Compound & Space group & System & Functional & Remark & Result \\
\hline
In$_{6}$TeS$_{2}$Se$_{3}$ & Cm & nanosheet, 2 layers thick & HISS & doubtful & electron affinity (EA) 4.08 eV \\
Sc-Pt-Cu-Zn compound Sc$_{4}$Pt$_{2}$CuZn & R$\bar{3}$m & (11$\bar{2}$0) slab, slab thickness = 11.5 Å & r²SCAN & - & surface energy σ 1.34 J m⁻² \\